Formula, Symmetry, System, Theory, Remark, Result
alpha-quartz silicon(IV) oxide, #154, "zirconium-hafnium pair (Zr_Si–Hf_Si), charge -1, spin 1/2, about C1 symmetry, nucleus: O with 1 Si at 1.58 Å and 1 Hf at 1.95 Å, 3.7 Å from the atom with the most spin", HSE06, "a lower, rearranged state exists", isotropic ¹⁷O hyperfine constant A_iso -24.4 MHz; anisotropic part b of the ¹⁷O hyperfine interaction (A∥ = a_iso + 2b) -2.73 MHz; ¹⁷O quadrupolar coupling constant CQ -3.05 MHz; EFG asymmetry parameter η 0.21; Voronoi atomic spin population ρ 0.061 electrons; s-orbital spin population in the atom's PAW sphere 0.003 electrons
monoclinic ZrO2, P21/c, "Ge on Zr's site next to Ta on Zr's site, charge 0, spin 1/2, about C1 symmetry, nucleus: O with 1 Ta at 2.07 Å and 2 Zr at 2.12 to 2.20 Å, 2.61 Å from the atom with the most spin", r²SCAN on HSE06 geometries, this charge is never the stable one; in a test radical the isotropic part was over 25% off the all-electron value, isotropic ¹⁷O hyperfine constant A_iso -52.5 MHz; anisotropic part b of the ¹⁷O hyperfine interaction (A∥ = a_iso + 2b) -7.80 MHz